- β-trisilicon tetranitride (P6₃/m, #176), Mn replacing Si, charge +1, spin 1, about Cs symmetry, nucleus: N with 1 Mn at 1.74 Å and 2 Si at 1.78 Å, 1.74 Å from the atom with the most spin: r2SCAN on HSE06 geometries (remark: in a test radical the isotropic part was over 25% off the all-electron value) isotropic ¹⁴N hfcc -4.69 MHz, axial part b of the ¹⁴N hyperfine interaction (A∥ = a_iso + 2b) 1.18 MHz
- aluminium nitride, pair made of O replacing N and H in an interstitial position, charge +1, spin 1/2, about Cs symmetry, nucleus: N with 4 Al at 1.89 to 1.92 Å and 1 H at 2.14 Å, 2.14 Å from the atom with the most spin: HSE06 hybrid DFT (remark: this charge is never the stable one) isotropic ¹⁴N hfcc 8.74 MHz, axial part b of the ¹⁴N hyperfine interaction (A∥ = a_iso + 2b) 2.94 MHz, ¹⁴N quadrupole coupling constant e²qQ/h 0.21 MHz, η 0.10, spin density integrated over the atom's Voronoi cell 0.051 electrons, site-projected net spin of s character (PAW sphere) 0.004 electrons
- gallium mononitride, W in an interstitial position, charge +3, spin 1/2, about Cs symmetry, nucleus: N with 4 Ga at 1.94 to 2.08 Å and 1 W at 2.48 Å, 2.48 Å from the atom with the most spin: HSE06 hybrid DFT isotropic ¹⁴N hfcc -7.15 MHz, axial part b of the ¹⁴N hyperfine interaction (A∥ = a_iso + 2b) -1.49 MHz, ¹⁴N quadrupole coupling constant e²qQ/h 0.18 MHz, η 0.27, spin density integrated over the atom's Voronoi cell 0.003 electrons, site-projected net spin of s character (PAW sphere) -0.003 electrons
- h-BN (P63/mmc), C on B's site, at the measured lattice, charge 0, spin 1/2, about C3v symmetry, nucleus: N with 3 B at 1.44 to 1.45 Å, 3.24 Å from the atom with the most spin: r2SCAN on HSE06 geometries (remark: in a test radical the isotropic part was over 25% off the all-electron value) isotropic ¹⁴N hfcc 0.89 MHz, axial part b of the ¹⁴N hyperfine interaction (A∥ = a_iso + 2b) 0.21 MHz
- orthorhombic disilicon dinitride oxide (Cmc2₁, #36), pair made of a N vacancy and H in an interstitial position, charge -1, spin 1/2, about C1 symmetry, nucleus: N with 3 Si at 1.71 to 1.81 Å, 1.81 Å from the atom with the most spin: PBEsol on HSE06 geometries (remark: this charge is never the stable one) isotropic ¹⁴N hfcc 36.7 MHz, axial part b of the ¹⁴N hyperfine interaction (A∥ = a_iso + 2b) 2.13 MHz, ¹⁴N quadrupole coupling constant e²qQ/h -2.10 MHz, spin density integrated over the atom's Voronoi cell 0.059 electrons
- α-quartz silicon(IV) oxide, pair made of Mg replacing Si and N replacing O, charge +2, spin 1/2, about C1 symmetry, nucleus: N with 2 O at 1.31 to 1.47 Å, part of the defect and with the most spin: HSE06 hybrid DFT isotropic ¹⁴N hfcc 40.6 MHz, axial part b of the ¹⁴N hyperfine interaction (A∥ = a_iso + 2b) 47.0 MHz, ¹⁴N quadrupole coupling constant e²qQ/h 5.65 MHz, η 0.43, spin density integrated over the atom's Voronoi cell 0.770 electrons, site-projected net spin of s character (PAW sphere) 0.024 electrons
- InGaZnO4 (P2/m), interstitial N, Ga and Zn ordered in rows, charge +1, spin 1, about Cs symmetry, nucleus: N with 1 O at 1.24 Å and 2 In at 2.26 Å, part of the defect and with the most spin: r2SCAN on HSE06 geometries (remark: this charge is never the stable one; in a test radical the isotropic part was over 25% off the all-electron value) isotropic ¹⁴N hfcc 36.6 MHz, axial part b of the ¹⁴N hyperfine interaction (A∥ = a_iso + 2b) -17.2 MHz
- wurtzite ZnO (P63mc), N on O's site next to a vacancy of Zn, charge +1, spin 1, about C1 symmetry, nucleus: N with 1 O at 1.24 Å and 3 Zn at 2.14 to 2.19 Å, part of the defect and with the most spin: PBEsol on HSE06 geometries isotropic ¹⁴N hfcc 7.14 MHz, axial part b of the ¹⁴N hyperfine interaction (A∥ = a_iso + 2b) -10.5 MHz, ¹⁴N quadrupole coupling constant e²qQ/h 1.72 MHz, spin density integrated over the atom's Voronoi cell 0.786 electrons
- 4H-carborundum, pair made of N in an interstitial position and O in an interstitial position, 4H polytype, charge 0, spin 1/2, about Cs symmetry, nucleus: N with 1 C at 1.35 Å and 2 Si at 1.72 to 1.83 Å, part of the defect and with the most spin: HSE06 hybrid DFT (remark: this charge is never the stable one) isotropic ¹⁴N hfcc 14.2 MHz, axial part b of the ¹⁴N hyperfine interaction (A∥ = a_iso + 2b) 20.0 MHz, ¹⁴N quadrupole coupling constant e²qQ/h -1.19 MHz, η 0.33, spin density integrated over the atom's Voronoi cell 0.370 electrons, site-projected net spin of s character (PAW sphere) 0.010 electrons
- bixbyite In2O3 (Ia-3), N on O's site, charge +3, spin 1, about C1 symmetry, nucleus: N with 1 O at 1.26 Å and 1 In at 2.32 Å, part of the defect and with the most spin: HSE06 hybrid DFT isotropic ¹⁴N hfcc 19.4 MHz, axial part b of the ¹⁴N hyperfine interaction (A∥ = a_iso + 2b) -17.4 MHz, ¹⁴N quadrupole coupling constant e²qQ/h 1.93 MHz, η 0.10, spin density integrated over the atom's Voronoi cell 1.226 electrons, site-projected net spin of s character (PAW sphere) 0.028 electrons